Calculated properties

Q: What does HSE06 on r²SCAN+rVV10 geometries give for Nd/Al co-doped BaTiO3 perovskite (2 Nd replacing Ba and 2 Al replacing Ti per 8 f.u.) (single SQS, relaxed to zero stress) (remark: not checked against measurements; the frozen 4f shell biases this method)?
A: The energy relative to 0.75 perovskite BaTiO3 + 0.25 perovskite NdAlO3 is 195.4 meV per formula unit.